Boltzmann equation in r2SCAN+rVV10 gives ordered CsW1.5Mo1.5Te3 in No. 174 (temperature: 300) a mean phonon thermal conductivity κph at 300 K calculated using r2SCAN with van der Waals corrections of 2.11 W/mK, a smallest principal value of the lattice thermal conductivity tensor at 300 K from the Boltzmann transport equation with r²SCAN of 0.58 W/mK, a r2SCAN Boltzmann-transport lattice thermal conductivity anisotropy (highest/lowest direction) at 300 K of 8.85, a ⟨Γ/ω⟩ (phonon BTE, r2SCAN, 300 K) of 1.35 % and a relative coherence contribution to the lattice thermal conductivity at 300 K (BTE, r2SCAN) of 2.66 %.
HSE06, on the structure from r2SCAN predicts that Na4SrC3N6 in No. 229 has an electronic contribution to the relative permittivity at the HSE06 level of 2.92.